Calculated properties

r²SCAN gives YScS₂ (yttrium scandium sulfide) (R3̄m, #166) a density of 4.24 g/cm³, an energy above competing phases of 17 meV/atom and a states at Fermi level of 0.48 per eV per atom. r²SCAN predicts that NaCl-type ThP has a density of 8.64 g/cm³, an energy above competing phases of -310 meV/atom, a cohesive energy of 6.40 eV/atom and a states at Fermi level of 0.60 per eV per atom. In the lab, it shows a density of 8.81 g/cm³ (NaCl type, 298 K, P-deficient) and a cohesive energy of 1270 kJ/mol (heats of formation). HSE06 (with r2SCAN's spin-orbit coupling added) predicts that Sb₄O₅ (Imm2, #44) (gap: HSE06, wavelength: 589, thickness: 500) has a calculated band gap with spin-orbit coupling of 3.01 eV and a calculated excess of the least direct gap over the band gap with spin-orbit coupling of 0.09 eV. r2SCAN+D4 gives 1T-HfS2 (P-3m1) a magnetic moment of 0.00 μB/atom. r²SCAN predicts that intermetallic Li₃Sn (P3m1, #156) has a formation energy of -0.42 eV/atom. r²SCAN predicts that HfW₂N (hafnium tungsten nitride) (P4/nmm, #129) has a density of 16.74 g/cm³, an energy above competing phases of 70 meV/atom, a cohesive energy of 7.66 eV/atom and a states at Fermi level of 0.46 per eV per atom. r²SCAN predicts that ThPtP (P-6m2) has a formation energy of -1.49 eV/atom. HSE06 predicts that Lu₂AgCuTe₄ (lutetium silver copper telluride) (P4̄, #81) has a calculated least direct gap of 1.42 eV. r²SCAN gives LiRaF₃ (lithium radium fluoride) (P6₃/mmc, #194) (remark: without LO-TO splitting) a highest zone-center phonon of 504 cm-1. r2SCAN, harmonic gives Ni₃B (nickel boride) (Pnma, #62) a lowest optical phonon at Γ (negative if imaginary) by r2SCAN of 115 cm⁻¹, a highest phonon at Γ without the LO shift by r2SCAN of 654 cm⁻¹, a lowest phonon among the waves that double the cell (negative if imaginary) by r2SCAN of 76 cm⁻¹, a most imaginary phonon (negative, or 0 if there is none) by r2SCAN of 0 cm⁻¹, a top of the phonon spectrum by r2SCAN of 654 cm⁻¹ and a mean phonon frequency by r2SCAN of 288 cm⁻¹. r2SCAN+rVV10 gives IO2F (P212121) a highest vibration at Γ, without the longitudinal shift of 849 cm⁻¹, a frequency of the strongest Raman line of 773 cm⁻¹, a scattering efficiency of the strongest Raman line above 50 cm⁻¹ of 1492.5 10⁻⁹ per cm and steradian, a scattering efficiency of all the Raman lines above 50 cm⁻¹, longitudinal ones aside of 5158.3 10⁻⁹ per cm and steradian and a share of the strongest Raman line in the area of all above 50 cm⁻¹, longitudinal ones aside of 29 %. r²SCAN predicts that SrNb₂O₆ (strontium niobium oxide) (Pmc2₁, #26) has an electronic permittivity of 5.13, a lowest optical vibration at Γ of -40 cm⁻¹ and a highest vibration at Γ, with the longitudinal shift of 965 cm⁻¹. optB86b-vdW gives TlGe₃TeBr₅ (P3m1, #156) a density of 5.22 g/cm³ and an energy above competing phases of 94 meV/atom. GGA-PBEsol gives Li₂RuSi (lithium ruthenium silicide) (I4/mmm, #139) a formation energy of -0.37 eV/atom. HSE06 gives Cs₂LiGaF₆ (cesium lithium gallium fluoride) (R3m, #160) a calculated least direct gap of 8.31 eV. r²SCAN predicts that Cs2Au2TeS (Pmm2) has a formation energy of -0.86 eV/atom. r²SCAN predicts that AcBN₂ (Cmc2₁, #36) (remark: without LO-TO splitting) has a highest zone-center phonon of 1209 cm-1. r2SCAN+rVV10 predicts that Na2TiSe3 (C2/m) has a magnetic moment of 0.00 μB/atom. strained cells' stresses (r2SCAN) predicts that mullite-type Bi₂Al₄O₉ (temperature: 300, bands: hse06, carriers: holes, doping: 19) has a longitudinal modulus, as AMSET was given it of 229 GPa. HSE06 gives KHfTiN₃ (potassium hafnium titanium nitride) (Cmcm, #63) a calculated least direct gap of 2.14 eV and a density of 6.10 g/cm³. r2SCAN+rVV10 predicts that intermetallic Nb₂Cd (Fmmm, #69) has an energy above competing phases of 50 meV/atom and a states at Fermi level of 0.71 per eV per atom. r2SCAN+rVV10 gives K₄HCl₂ (R3̄m, #166) a formation energy of -1.36 eV/atom. r²SCAN gives ZnGa₂Te₄ (zinc gallium telluride) (I4̄2m, #121) a volume of 30.6 Å³/atom. r2SCAN+rVV10 gives NaSr₃N (sodium strontium nitride) (P6₃/mmc, #194) a density of 2.74 g/cm³, an energy above competing phases of 9 meV/atom, a cohesive energy of 2.78 eV/atom and a states at Fermi level of 0.54 per eV per atom.